Computed values

Calculations on Na2(BH4)F in R3m with r2SCAN meta-GGA yield a ρ of 1.71 g/cc and an energy of cohesion of 3.26 eV atom⁻¹.

Calculations on Lu2Se2S in Fddd with r²SCAN+rVV10 yield a ρ of 7.04 g/cc, an E_hull (compound itself excluded from the hull) of 5 meV per atom and an energy of cohesion of 5.70 eV atom⁻¹.

With r²SCAN+U, we obtain for SrNiF4 in Cmc2_1 a ρ of 4.59 g/cc and an E_hull (compound itself excluded from the hull) of 14 meV per atom.

Calculations on Sc2Ge2O7 in Fd-3m with r2SCAN meta-GGA yield a ρ of 5.19 g/cc, an E_hull (compound itself excluded from the hull) of -10 meV per atom and an energy of cohesion of 5.99 eV atom⁻¹.